DFT results

r²SCAN with HSE06 band edges + a polaron self-interaction correction gives interstitial H in B-Nb2O5 in C2/c (remark: a lower state may be missing; such peaks were too low in GaN; not checked against measurements) a PL peak position for radiative hole capture by the 0 charge state of 2.99 eV.

r²SCAN+rVV10 with HSE06 band edges gives a substitutional titanium impurity at the cadmium site in greenockite (cadmium sulfide) (remark: such peaks were too low in GaN; this method missed its lab check on levels) a PL peak position for radiative hole capture by the +1 charge state of 0.73 eV.

r²SCAN with HSE06 band edges predicts that interstitial Si in HfZrO4 in P21 (an ordered alloy) (remark: a lower state may be missing; such peaks were too low in GaN) has a PL peak position for radiative hole capture by the +2 charge state of 1.77 eV.

r²SCAN+rVV10 with HSE06 band edges gives a substitutional chromium impurity at the boron site in h-boron nitride in P63/mmc, hexagonal (remark: such peaks were too low in GaN; this method missed its lab check on levels) a PL peak position for radiative electron capture by the +1 charge state of 2.76 eV.

r²SCAN with HSE06 band edges predicts that interstitial nitrogen in ordered PbZr0.5Ti0.5O3 in R3m, rhombohedral (remark: a lower state may be missing; such peaks were too low in GaN) has a PL peak position for radiative electron capture by the 0 charge state of 1.21 eV.

r²SCAN with HSE06 band edges predicts that a substitutional tungsten impurity at the gallium site in zinc-blende gallium arsenide in F-43m, cubic (remark: such peaks were too low in GaN) has a PL peak position for radiative hole capture by the 0 charge state of 0.80 eV.

r²SCAN with HSE06 band edges predicts that a substitutional silicon impurity at the oxygen site in monoclinic hafnium oxide in P21/c, monoclinic (on the 4e site with 3 Hf + 1 O neighbours at a mean 2.19 Å) (remark: such peaks were too low in GaN) has a PL peak position for radiative electron capture by the +3 charge state of 1.76 eV.

r²SCAN with HSE06 band edges predicts that a substitutional bismuth impurity at the zirconium site in zirconium silicate in I41/amd, tetragonal (remark: such peaks were too low in GaN; this method missed its lab check on levels) has a PL peak position for radiative electron capture by the 0 charge state of 3.48 eV.

r²SCAN+rVV10 with HSE06 band edges predicts that a substitutional phosphorus impurity at the indium site in ordered In0.75Al0.25As in P-43m, cubic (an ordered alloy) (remark: such peaks were too low in GaN) has a PL peak position for radiative hole capture by the +1 charge state of 0.39 eV.

r²SCAN with HSE06 band edges gives a substitutional manganese impurity at the silicon site in β-silicon nitride in P63/m, hexagonal (remark: such peaks were too low in GaN; this method missed its lab check on levels) a PL peak position for radiative hole capture by the -2 charge state of 2.56 eV.

r²SCAN with HSE06 band edges + a polaron self-interaction correction predicts that a substitutional magnesium impurity at the boron site in Al7 B1 N8 in Cm, monoclinic (an ordered alloy) (remark: such peaks were too low in GaN; this method missed its lab check on levels) has a PL peak position for radiative electron capture by the 0 charge state of 3.67 eV.

r²SCAN with HSE06 band edges predicts that interstitial phosphorus in C-type scandium oxide (remark: a lower state may be missing; the guest may have taken a host atom's site; such peaks were too low in GaN) has a PL peak position for radiative hole capture by the -3 charge state of 3.02 eV.

r²SCAN with HSE06 band edges gives interstitial Ti in rhombohedral YOF in R-3m (remark: a lower state may be missing; an unsure finite-size correction; a charge may not be stable; such peaks were too low in GaN) a PL peak position for radiative electron capture by the +3 charge state of 3.25 eV.

r²SCAN with HSE06 band edges gives a substitutional chromium impurity at the scandium site in ordered Sc0.125Al0.875N in Cm, monoclinic (an ordered alloy) (remark: such peaks were too low in GaN; this method missed its lab check on levels) a PL peak position for radiative hole capture by the 0 charge state of 2.45 eV.

r²SCAN with HSE06 band edges predicts that a substitutional iodine impurity at the germanium site in ordered Ge0.25Si0.75 in P-4m2, tetragonal (an ordered alloy) (remark: a charge may not be stable; such peaks were too low in GaN; this method missed its lab check on levels) has a PL peak position for radiative electron capture by the +2 charge state of 0.61 eV.

r²SCAN with HSE06 band edges predicts that Ti on Mg's site in MgZn7Se8 in F-43m (an ordered alloy) (remark: such peaks were too low in GaN; this method missed its lab check on levels) has a PL peak position for radiative hole capture by the 0 charge state of 1.37 eV.